## the reaction Ru(EtCp)* → Ru(cyclo[C(CHCH3)CHCHCHCH])* + H* on Ru(10-11)
r2SCAN+rVV10//rev-vdW-DF2 results
remark: the same calculation in rev-vdW-DF2 missed its lab check
energy barrier for the surface reaction from the adsorbed initial state: 0.62 eV

## the reaction N2H4* → NH2NH* + H* on Mo(110) precovered with 7.1 NH per nm², 1.12 nm² cell
r2SCAN+rVV10//rev-vdW-DF2 results
remark: the same calculation in rev-vdW-DF2 missed its lab check on clean surfaces' barriers; the layer has a lower arrangement that the search missed; the layer rearranges into a higher form than its reference, and a lower one may exist; the search may have missed a lower arrangement of the layer
energy barrier for the surface reaction from the adsorbed initial state: 0.57 eV
transition-state destabilisation relative to the clean surface, both energies referenced to the gas (positive = less stable): 0.80 eV

## elementary step CH2CCH* + * → CHCCH* + H* on Rh(211)
rev-vdW-DF2 results
remark: this method missed its lab check
energy barrier for the surface reaction from the adsorbed initial state: 0.58 eV

## the reaction CH3C(C)CH2* → CH3C(C)CH* + H* on Ir(111)
optB88-vdW//rev-vdW-DF2 results
remark: the same calculation in rev-vdW-DF2 missed its lab check
energy barrier for the surface reaction from the adsorbed initial state: 0.79 eV